Simulation summary

| Formula | System | Method | Result |
|---|---|---|---|
| SiH$_4$* on Si-terminated IrSi(011) (b < a < c) at a preadsorbed Cl coverage of 8.9 nm⁻² | 1.57 nm² cell | rev-vdW-DF2 | Si–H bond length in the adsorbate 1.49 Å |
| SiH$_3$Cl* on acac-precovered NiSi(111) (mixed Ni–Si termination, 1.9 acac ligands/nm²) | 1.54 nm² cell, acac: acetylacetonate | rev-vdW-DF2 | Si–H bond length in the adsorbate 1.49 Å; Si–Cl bond length in the adsorbate 2.09 Å |